DFT results

[r2SCAN] Y2CoPtSi4 (#38): total DOS at the Fermi energy calculated with SOC = 0.41 per eV per atom, cohesive energy with SOC = 5.46 eV/atom
[r2SCAN] LaIrZn3 (Cmcm): total DOS at the Fermi energy calculated with SOC = 0.46 per eV per atom, cohesive energy with SOC = 3.38 eV/atom
[r2SCAN+rVV10] Eu5Cd2Sb5O (Cmcm): total DOS at the Fermi energy calculated with SOC = 1.15 per eV per atom
[r2SCAN] CaMg2Ir (Pnma): total DOS at the Fermi energy calculated with SOC = 0.41 per eV per atom, cohesive energy with SOC = 3.35 eV/atom
[r2SCAN+rVV10] CaMgBi2 (#129): total DOS at the Fermi energy calculated with SOC = 0.27 per eV per atom
[r2SCAN] YAu2ZnGa (#119): total DOS at the Fermi energy calculated with SOC = 0.43 per eV per atom
[r2SCAN] ZrAgSn (#186): total DOS at the Fermi energy calculated with SOC = 0.34 per eV per atom
[r2SCAN] MgHf3Co8 (#156): total DOS at the Fermi energy calculated with SOC = 1.02 per eV per atom, cohesive energy with SOC = 4.95 eV/atom
[r2SCAN] Ta3NbSn (#15): total DOS at the Fermi energy calculated with SOC = 0.76 per eV per atom
[r2SCAN] Ca2Pt2P (#15): total DOS at the Fermi energy calculated with SOC = 0.40 per eV per atom, cohesive energy with SOC = 4.62 eV/atom
[r2SCAN+rVV10] Na2SrAg2Sb2 (#166): total DOS at the Fermi energy calculated with SOC = 0.008 per eV per atom
[r2SCAN+rVV10] BaPtAs2 (#8): total DOS at the Fermi energy calculated with SOC = 0.11 per eV per atom
[r2SCAN] MgPd2Au2 (C2/m): total DOS at the Fermi energy calculated with SOC = 0.32 per eV per atom
[r2SCAN+rVV10] LaYBiI2 (#156): total DOS at the Fermi energy calculated with SOC = 0.35 per eV per atom
[r2SCAN] La2PdPtSi4 (#38): total DOS at the Fermi energy calculated with SOC = 0.36 per eV per atom
[r2SCAN] Mg2Pd5Te (#55): total DOS at the Fermi energy calculated with SOC = 0.44 per eV per atom
[r2SCAN] LaNiPdSbAs (#129): total DOS at the Fermi energy calculated with SOC = 0.39 per eV per atom
[r2SCAN] La4GeCBi (Cmcm): total DOS at the Fermi energy calculated with SOC = 0.48 per eV per atom
[r2SCAN] NpMgPd6 (P4/mmm): total DOS at the Fermi energy calculated with SOC = 0.43 per eV per atom
[r2SCAN] CaAu2Al (#166): total DOS at the Fermi energy calculated with SOC = 0.43 per eV per atom
[r2SCAN] Sr4Ag3Au5 (#6): total DOS at the Fermi energy calculated with SOC = 0.31 per eV per atom
[r2SCAN] Ti12AuGa3 (#47): total DOS at the Fermi energy calculated with SOC = 0.65 per eV per atom
[r2SCAN] WFePt2 (#123): total DOS at the Fermi energy calculated with SOC = 0.48 per eV per atom, cohesive energy with SOC = 5.89 eV/atom
[r2SCAN] LaNi5Sn2 (#71): total DOS at the Fermi energy calculated with SOC = 0.86 per eV per atom
[r2SCAN] Nb7Ir6 (#166): total DOS at the Fermi energy calculated with SOC = 0.74 per eV per atom, cohesive energy with SOC = 6.92 eV/atom
[r2SCAN+rVV10] La3RuSb (Pnma): total DOS at the Fermi energy calculated with SOC = 0.62 per eV per atom
[r2SCAN] Zr6VTe2 (#189): total DOS at the Fermi energy calculated with SOC = 0.45 per eV per atom
[r2SCAN] HfMn2B2 (#139): total DOS at the Fermi energy calculated with SOC = 0.50 per eV per atom, cohesive energy with SOC = 5.51 eV/atom
[r2SCAN] Pt2Ge (#129): total DOS at the Fermi energy calculated with SOC = 0.18 per eV per atom
[r2SCAN] SrPdAu (#74): total DOS at the Fermi energy calculated with SOC = 0.21 per eV per atom
[r2SCAN+rVV10] TmTe2 (#129): total DOS at the Fermi energy calculated with SOC = 0.15 per eV per atom
[r2SCAN] BaAuIn2 (Cmcm): total DOS at the Fermi energy calculated with SOC = 0.46 per eV per atom